First-principles data

1. GaNb2C (R-3m): DFT (r2SCAN) basal-plane resistivity scaling figure of merit (ρ_0λ) 11.83 10⁻¹⁶ Ω m², bulk resistivity × MFP, c direction 12.11 10⁻¹⁶ Ω m²
2. Ti (P6/mmm): EAM (force field) (remark: without LO-TO splitting) highest phonon wavenumber at q = 0 (without LO–TO splitting) 285 cm-1
3. MnCu2GeSe3Te (Cm): DFT (PBEsol) heat of formation -0.18 eV/atom
4. NbCuO3 (C2/m), +0.8% equibiaxial strain in (001): PET-OMAD-S+D3(BJ) (machine-learned potential) strain energy E_s 0.618 meV per atom, mean in-plane normal stress in the tension-positive convention 0.944 GPa